Computed values

r2SCAN+rVV10 predicts that octamethylcyclotetrasiloxane adsorbed on bare Cu(111) (coverage 0.67 per nm², intact) has a shortest bond from adsorbate H to surface Cu of 2.25 Å and a largest change in Si-C bond length on adsorption of 0.011 Å.
r2SCAN+rVV10 predicts that atomic hydrogen on the bare Cu2O(111) surface (coverage 0.81 per nm²) (remark: distant slab atoms move, so it may depend on the cell's size; the surface is metastable, as it has a lower form) has a shortest bond from adsorbate H to surface Cu of 1.51 Å.